Calculated properties

1. porous OSG (SiCOH) with CH3/Si = 2/3 (Si27C18O45H54 cell), reaction Si-CH3 + HCl → Si-Cl + CH4 of one molecule with one Si-CH3 bond, mean value for 3 representative bonds: r2SCAN on r2SCAN+rVV10 geometries (remark: barely checked against measurements; the glass is a bond-switching model; probably about 0.2 eV too low, to judge by coupled cluster on molecules) transition-state energy relative to the gas-phase molecule and pristine glass 1.83 eV, E_act with respect to the molecule's most favorable state next to the bond 2.03 eV
2. Mo(PhEt)2 adsorbed on Mo(110) precovered with 9.1 NH per nm², 1.75 nm² cell, PhEt: ethylbenzene: rev-vdW-DF2 (remark: the program warned about an electronic state) longest carbon-carbon bond length in the adsorbate 1.53 Å, max. Mo-C bond length (adsorbate) 2.30 Å
3. model of the nitrided Si(001)–SiO2 interface, N dangling bond (backed by two Si) (charge -1; 1.8 Å into the amorphous SiO2 from the interface; nearest its centre are N at 0.0 Å, Si at 1.6 Å and Si at 1.6 Å) in a stack: PBEsol on HSE06 geometries (remark: atoms' shifts narrowly missed their lab check; one small model of the interface) defect-induced O 1s BE shift in the initial-state approximation (one atom, 2.9 Å from the defect center) -0.56 eV, defect-induced Si 2p BE shift in the initial-state approximation (one atom, 3.2 Å from the defect center) -0.59 eV, defect-induced O 1s BE shift in the initial-state approximation (one atom, 3.2 Å from the defect center) -0.65 eV, defect-induced Si 2p BE shift in the initial-state approximation (one atom, 3.5 Å from the defect center) -0.50 eV, mean defect-induced chemical shift of the oxygen 1s binding energy (initial state, 2 atoms at 3.6 Å from the defect centre) -0.57 eV, defect-induced Si 2p BE shift in the initial-state approximation (one atom, 3.6 Å from the defect center) -0.65 eV
4. a shorted capacitor of tetragonal (P4mm) PbTiO3 (001) between IrO2-ended SrIrO3(001) electrodes, 17 cation planes thick, ending in PbO, cubic perovskite SrIrO3 strained to fit the film, abrupt single-domain model, planes counted from the interface that the polarization points away from: r2SCAN+rVV10 (remark: not checked against measurements) layer-resolved density of states at E_F for cation layer 1 0.063 per eV per cation, layer-resolved density of states at E_F for cation layer 2 0.0074 per eV per cation, layer-resolved density of states at E_F for cation layer 3 0.0023 per eV per cation, layer-resolved density of states at E_F for cation layer 4 0.00049 per eV per cation, layer-resolved density of states at E_F for cation layer 5 5.3e-05 per eV per cation, layer-resolved density of states at E_F for cation layer 6 1.3e-05 per eV per cation
5. non-crystalline SiO2 with 4.1 surface OH groups per square nanometer, bis(dimethylamino)dimethylsilane adsorbed, lateral cell area: 1.45 nm²: optB88-vdW//r2SCAN+rVV10 (remark: not checked against measurements; one patch of a glass that a learned potential made; the slab has a lower form) E_ads of the molecule (negative = bound) -1.45 eV
6. the gas-phase dissociative ionization e⁻ + SiH3(Me-amd) → SiH3 + Me-amd⁺ (rearranged) + 2 e⁻, Me-amd: N,N'-dimethylacetamidinato: B2GP-PLYP-D3(BJ)//ωB97X-D3(BJ) (remark: not checked against measurements) thermochemical onset at 0 K 12.08 eV
7. MnP-type NiSi(010) / CsCl-type RhAl(110) junction, stacking from bottom to top, 4:9 coincidence cell, strain ≤ 2.1%, close-packed rows rotated by 9° from one crystal to the next: r2SCAN + Landauer transport (remark: this method missed its lab check on sharp joins of pure metals; an idealized interface) area-normalized resistance 2.48 fΩ m², ⟨R⟩ for electrons incident from the bottom NiSi 61.0 %, mean reflection probability, electrons incident from upper RhAl 45.8 %, Landauer G/A 0.2149 ×10¹⁵ S/m²
8. amorphous multicomponent oxide with In, Ga and Zn cations in a mole ratio of 1:1:4, Zn atom (neighbours O at 1.91, 2.02 and 2.03 Å; H at 1.67 Å; nearest metal Zn at 2.86 Å; 1.67 Å from the defect) at an O vacancy holding two H (charge 0; as two H on metals; the missing O was bonded to 1 Ga and 2 Zn; nearest metals Zn at 1.8 Å, Zn at 1.9 Å, Ga at 2.4 Å, Zn at 3.3 Å and Ga at 3.3 Å): r2SCAN ΔSCF (remark: not checked against measurements; a learned potential made the glass) Zn 2p core-level shift (CLS) from the mean Zn binding energy in the pristine film 0.48 eV
9. Si(100) 2×1 with both atoms of every dimer bearing one H, etch step H(g) → H (on the site's own Si), with the surface's Ge-Si parted (the first reaction of H• near the Si-Ge dimer bond of (*Ge)2(*GeH)SiH; Ge in place of three of the site's Si neighbours), lateral cell area of 1.18 nm²: r2SCAN+rVV10 (remark: not checked against measurements) product energy with respect to the separated reactants -1.16 eV
10. ion-pair production in the gas phase (e + ZnFI → ZnF⁺ + I⁻ + e): CCSD(T)//ωB97X-D3(BJ) (remark: not checked against measurements) thermochemical onset at 0 K 9.67 eV
11. TiBr4* dissociation to TiBr3* and Br* on C54-phase TiSi2(131) with mixed Si/Ti termination (indexed with a < b < c): harmonic transition-state theory on r2SCAN+rVV10//rev-vdW-DF2 (remark: the same calculation in rev-vdW-DF2 missed its lab check on barriers; it probably has a faster way to split) 200 °C forward rate constant, log10(k/s⁻¹) 9.0, 300 °C forward rate constant, log10(k/s⁻¹) 9.7, 400 °C forward rate constant, log10(k/s⁻¹) 10.1, log10 of the site-normalized backward rate constant in s⁻¹ at unit coverages, 300 °C 1.2, log10 of the reactive sticking coefficient at 300 °C 0.0
12. gas-phase reaction Rh(Me-amd)3 + H2 → RhH(Me-amd)2 + HMe-amd, Me-amd: N,N'-dimethylacetamidinato: transition-state theory on PBE0-D3(BJ) (remark: not checked against measurements; oxidative addition wasn't searched) log10 of the rate per molecule in s⁻¹ at a co-reactant partial pressure of 100 Pa and 200 °C -6.5, log10 of the rate per molecule in s⁻¹ at a co-reactant partial pressure of 100 Pa and 300 °C -4.6, log10 of the rate per molecule in s⁻¹ at a co-reactant partial pressure of 100 Pa and 400 °C -3.3
13. bare tungsten(110), reaction [Cl]* + Hf(NMe2)4 → NMe2* + [Cl]Hf(NMe2)3 (Hf(NMe2)4 = tetrakis(dimethylamido)hafnium) at a full inhibitor layer of chlorotrimethylsilane (bound by SiMe3Cl → SiC3H9* + Cl*; 2.0 per nm²), in-plane cell area 1.48 nm², pressure of the gas 10 Pa: transition-state theory on rev-vdW-DF2//r2SCAN+rVV10 (remark: not checked against measurements; from a constrained structure, not a true saddle; with estimated vibrations) common logarithm of the forward reaction rate coefficient (per second, from the adsorbed state) at 250 °C -3.9
14. 4H-SiC, magnesium on the silicon site (Mg_Si), 4H, Si(k) site, q = -2, free-carrier scattering neglected, directionally averaged: HSE06 (partly with r2SCAN force constants) + T-matrix and Boltzmann transport (remark: the same calculation in r2SCAN missed its lab check on dopants that give free carriers; the defect's scattering is probably a little low) defect concentration for a 10% reduction in lattice thermal conductivity at room temperature 1.5e+19 cm^-3, defect concentration for a 50% reduction in lattice thermal conductivity at room temperature 3.2e+20 cm^-3
15. gas-phase reaction [Mg(iBu)2]2 → 2 Mg(iBu)2: r2SCAN-D4//PBE0-D3(BJ) (remark: not checked against measurements) enthalpy change of dissociation at 298 K 115.9 kJ/mol
16. the gas-phase dissociation SnHBr2 → SnBr2 + H: PBE0-D3(BJ)//ωB97X-D3(BJ) (remark: not checked against measurements) BDE(0 K) 1.08 eV